First-principles data

Q: What does r2SCAN meta-GGA give for Ba2LaYPd4 (space group Pmm2)?
A: The magnetic moment per atom is 0.00 μB per atom.

Task: estimate the r2SCAN meta-GGA result for BaIr2O6 (space group P-31m).
Answer: magnetic moment per atom 0.00 μB per atom

Task: estimate the r2SCAN+rVV10 result for NaHoGe2Te4 (space group R3m) (remark: 4f moments left out).
Answer: magnetic moment per atom 0.00 μB per atom

Task: estimate the HSE06 hybrid DFT result for monoclinic Cu2GeS3.
Answer: magnetic moment per atom 0.00 μB per atom

Task: estimate the HSE06 hybrid DFT result for monoclinic V2Ni3O8 (space group #14).
Answer: magnetic moment per atom 0.00 μB per atom

Task: estimate the r2SCAN+rVV10 result for tetragonal Cu2Zr4Si5S3 (space group #99).
Answer: magnetic moment per atom 0.00 μB per atom

Task: estimate the DFT (PBEsol) result for cubic Zr21Th6C26 (space group #225).
Answer: magnetic moment per atom 0.00 μB per atom

Q: What does r2SCAN meta-GGA give for tetragonal Os2IrO6 (space group #136) (remark: the magnetic order is undecided)?
A: The magnetic moment per atom is 0.00 μB per atom.

Q: What does r2SCAN meta-GGA give for hexagonal Ti2ON (space group #189)?
A: The magnetic moment per atom is 0.00 μB per atom.

Task: estimate the r2SCAN meta-GGA result for tetragonal Al4CuLiNaSi2 (space group #107).
Answer: magnetic moment per atom 0.00 μB per atom

Task: estimate the r2SCAN meta-GGA result for hexagonal Ir5Co19 (space group #187).
Answer: magnetic moment per atom 1.63 μB per atom

Task: estimate the r2SCAN meta-GGA result for rhombohedral ScLiSe2 (space group #166).
Answer: magnetic moment per atom 0.00 μB per atom

Q: What does vdW-DF3-opt2 give for herzenbergite (SnS)?
A: The magnetic moment per atom is 0.00 μB per atom.

Task: estimate the r2SCAN+rVV10 result for monoclinic ordered OsTe1.5Se0.5 (space group #4).
Answer: magnetic moment per atom 0.00 μB per atom

Q: What does r2SCAN meta-GGA give for VRh4Zn5 (space group Cmmm)?
A: The magnetic moment per atom is 0.00 μB per atom.

Task: estimate the r2SCAN+rVV10 result for tetragonal ordered Hg0.5Cd0.5Te (space group #84).
Answer: magnetic moment per atom 0.00 μB per atom